Simulation summary

When the (010) surface of TiCu2 (Cmcm) (4.5 Å film) is calculated with SCAN+rVV10, the calculated energy gap is 0.00 eV.
When S1 Se4 Te1 Ti3 (Cm) is calculated with BEEF-vdW, the E_f is -1.07 eV per atom.
When Pt4 Ru1 Ta1 (F4̄3m) is calculated with r²SCAN, the E_f is -0.05 eV per atom.
We ran TASK on yttrium-site titanium (9-fold site) in I3 Y2 (C2/m) (on 1 of 12 sublattice sites) and found that its calculated largest spacing between adjacent energy levels near the Fermi level is 0.955 eV and its calculated energy gap between occupied and unoccupied states is 0.955 eV.
We ran PBEsol on Hf1 Pd1 Ta1 Ti1 (P4mm) and found that its atomic volume is 17.2 Å³/atom.
When the (100) surface of Ni3GeSe4 (I-42m) (13.4 Å film) is calculated with SG4, the density of states N(E) averaged over approximately E_F ± 0.2 eV is 0.725 states/eV per atom.
We ran PBEsol on Al substituting for As in Sc4GeAsTe2 (P2/m) (1 in 4) and found that its density of states N(E) averaged over approximately E_F ± 0.4 eV is 0.345 states/eV per atom.
We ran HSE06 on a neutral indium-on-gold antisite defect in Au1 In1 Sn1 (F4̄3m) (24 atoms/cell) (remark: doubtful) and found that its density of states N(E) averaged over approximately E_F ± 0.4 eV is 0.317 states/eV per atom.
We ran optB88-vdW on a neutral tungsten vacancy defect in O6 Sr1 W2 (C2/m) (27-atom cell, chemical potentials of the pure elements) (remark: doubtful: it includes the strain energy of another functional's geometry) and found that its energy of formation is 0.72 eV.
We ran LDA on InAlAsSb (Pmn21) and found that its calculated energy gap is 0.22 eV.
We ran vdW-DF2 on a 2D slab of Se5 Zr1 (Cmcm) (layer number N = 1) and found that its E_f is -0.60 eV per atom.
We ran r²SCAN on the (100) surface of stishovite (SiO2) (P42/mnm) (8.4 Å film) and found that its electron affinity (EA) is 3.53 eV. As measured, SiO2 (phase not stated) has an electron affinity of 0.9 eV.